Simulation summary

| crystal | space group | case | method | remark | result |
|---|---|---|---|---|---|
| Ga2Cu3Y | #191 | zinc on the gallium site, substitution level 1/12 | PBEsol | - | near-Fermi-level density of states (DOS, window half-width ≈ 0.4 eV) 0.475 states/eV per atom |
| Pt2Mg5Ba | #71 | (0 1 0) surface plane, 12.2 Å thin film | v2-sregTM | - | near-Fermi-level density of states (DOS, window half-width ≈ 0.2 eV) 0.564 states/eV per atom |
| BaPdSiGe2 | I4mm | - | r2SCAN | - | lattice parameter a 4.546 Å; c-axis length 10.20 Å; ρ 6.570 g/cm^3; ⟨d_NN⟩ 2.708 Å; separation of the closest pair of atoms 2.516 Å |
| ZnFe4Ta | #216 | - | HSE06 | - | near-Fermi-level density of states (DOS, window half-width ≈ 0.4 eV) 0.550 states/eV per atom; degree of spin polarisation around E_F -43.00 %; maximum local spin moment 2.774 μB |
| SrGeF | #166 | (11-20) surface plane, 4.1 Å thin film | MS0 | doubtful: it includes the strain energy of another functional's geometry | E_surf 0.60 J/m² |
| Al5CoMn4 | #123 | (1 1 0) surface plane, 7.8 Å thin film | r2SCAN | - | E_surf 1.82 J/m² |
| Hg5Mn2 | #127 | (1 0 0) surface plane, 14.6 Å thin film | r2SCAN | - | ⟨d_NN⟩ 2.900 Å; film thickness measured between the outermost atomic centers 14.65 Å; separation of the closest pair of atoms 2.857 Å |
| AuBa2O2I | #166 | (11-20) surface plane, 4.3 Å thin film | r2SCAN | - | electron affinity χ 0.96 eV |